Simulation summary

At the r²SCAN level, a C dangling bond (backed by three Si, a C adatom over a second-layer C) with added SH near the interface of SiO2 on the polar faces of 4H-SiC (0.4 Å into the amorphous SiO2 from interface 1, the Si face, (0001), of 4H-SiC against SiO2) (remark: one site in one model; a lower structure may be missing; the passivant also bonds to other atoms; the defect moves or rebonds away from this site; a nearby site is lower; a lower state of another sort isn't counted; its depth differs with its charge; the same calculation in HSE06 missed its lab check) shows a transition level above valence band of 4H-SiC (+1/0) of 1.76 eV.